r2SCAN+rVV10 predicts that BaB4O7 (space group Pnma) has a net spin moment of 0.00 μB per atom.
r2SCAN+D4 gives HCl phase III a net spin moment of 0.00 μB per atom.
r2SCAN+D3 predicts that Zn4Rb2As3H (space group P-3m1, No. 164) has a net spin moment of 0.00 μB per atom.
DFT-r2SCAN gives TlPdBa2 (space group Amm2, No. 38) a net spin moment of 0.00 μB per atom.
r2SCAN+rVV10 predicts that K2PdH5 (space group P4/mmm) has a net spin moment of 0.00 μB per atom.
DFT-r2SCAN gives TiNbPS (space group P3m1) a net spin moment of 0.00 μB per atom.
r2SCAN+rVV10 predicts that Br3Cl2F3 (space group P1, No. 1) has a net spin moment of 0.00 μB per atom.
DFT-r2SCAN gives CaNH (space group Pmmn, No. 59) a net spin moment of 0.00 μB per atom.
r2SCAN+rVV10 predicts that ScAlN2 (space group R3m) has a net spin moment of 0.00 μB per atom.
DFT-HSE06 predicts that InZn2LiS4 (space group I-42m, No. 121) has a net spin moment of 0.00 μB per atom.
DFT-r2SCAN gives Al2Mg (space group I41/amd, No. 141) a net spin moment of 0.00 μB per atom.
DFT-r2SCAN gives iodargyrite (AgI) a net spin moment of 0.00 μB per atom.
DFT-r2SCAN gives InPt2S3 (space group P-3m1, No. 164) a net spin moment of 0.00 μB per atom.
vdW-DF-cx gives BaKSeCl (space group R3m, No. 160) a net spin moment of 0.00 μB per atom.
DFT-r2SCAN predicts that Au4ThCs (space group P6/mmm, No. 191) has a net spin moment of 0.00 μB per atom.
DFT-r2SCAN predicts that BePtTh (space group P-6m2, No. 187) has a net spin moment of 0.00 μB per atom.